First-principles data

Within r2SCAN meta-GGA, TaV2In in P4/mmm is found to have an average volume per atom of 17.2 Å³ per atom.